Calculated properties

compound; space group; functional; compression modulus [GPa]
NaGa2; I4/mmm; DFT (PBEsol); 37